First-principles data

At the HISS level, V_O–N complex near the a-Al2O3/a-InGaZnO4 interface (1.4 Å from interface 2 on the amorphous Al2O3 side) (remark: one site in one model; shallow levels aren't counted; includes a wider rearrangement of the stack; a charge that is stable in HSE06 wasn't tried in r2SCAN) shows a stable charge state q at EF = EV (amorphous InGaZnO4) of 3 e and a stable charge state at the CBM of amorphous InGaZnO4 of -1 e.

At the HSE level, V_O–N complex near the a-SiO2/a-InGaZnO4 interface, model 2 (0.5 Å from interface 2 on the amorphous InGaZnO4 side) (remark: one site in one model; shallow levels aren't counted; includes a wider rearrangement of the stack) shows a stable charge state q at EF = EV (amorphous InGaZnO4) of 3 e and a stable charge state at the CBM of amorphous InGaZnO4 of -1 e.